compound; symmetry; system; method; B_0 [GPa]
CaTiS3; Pm-3m; -; WC; 83
CaNi2O3; Immm; -; PET-OMat-S (machine-learned potential); 147
HfRh; P4/mmm; fixed TiRh cell; PET-OMat-S (machine-learned potential); 329
Sc3Ag3MnSe8; R-3m; -; PET-OMat-S (machine-learned potential); 52
FeCo5; Cmmm; -; DFT (PBEsol); 235
GeSb4Se7; P-3m1; -; r2SCAN+rVV10; 38
ScGa2AlN4; Pmm2; -; DFT (PBEsol); 176
Ta4IrAg3; Pmmm; -; DFT (PBEsol); 205
Mg4Se3S; P-43m; -; DFT (PBEsol); 50
Hf3NbFe4; P4/mmm; -; SevenNet-l3i5 (machine-learned potential); 186
MgCuGaTe3; Cm; -; HSE06 hybrid DFT; 45
Fe3Co4; R3; -; EAM (force field); 151
Ba2CoNaN; P4/mmm; -; r2SCAN meta-GGA; 44
FeCoF6; R-3; -; CHGNet 0.3.0 (machine-learned potential); 30
Li2MoSe4; Fd-3m; -; DFT (PBEsol); 32
Cr2Ir3Pt3; Fmmm; -; PET-OMat-S (machine-learned potential); 221
WNi7; P-6m2; -; EAM (force field); 176
PtPd2Al; P4/mmm; fixed PtPd2In cell; PET-OMat-S (machine-learned potential); 109
C2H8Cl2N4Te2Zn; P-1; -; rVV10; 12
PtSbSe; Pmn2_1; -; PET-OMAD-S (machine-learned potential); 101
MgAl2P2; P6_3/mmc; -; PBEsol+D3; 78
Nb2ReS6; Cm; -; r2SCAN+D3(BJ); 57
Ti5Cu7; P-3m1; -; EAM (force field); 116
AuSn2Sb3; Cm; atomic ordering with Cm symmetry; PET-OMat-S (machine-learned potential); 40
Ta2NbSiC4; P3m1; -; DFT (PBEsol); 213
CoNi5Si3; I-4m2; -; PET-OMat-S (machine-learned potential); 178
AgCu2Sn4; C2/m; on the lattice of NiCu2Sn4; PET-OMat-S (machine-learned potential); 104
CdHgZn2S4; Pm; fixed CdHgZn2Se4 cell; SevenNet-l3i5+D3(BJ) (machine-learned potential); 31
Ta5Co4Mo; P4/mmm; -; PET-OMat-S (machine-learned potential); 202
C10H8ClNO2S; P-1; -; rVV10; 12
In3GaTe4; P3m1; -; PET-OMat-S+D3(BJ) (machine-learned potential); 25
Zr2Ag; Cmmm; -; DFT (PBEsol); 110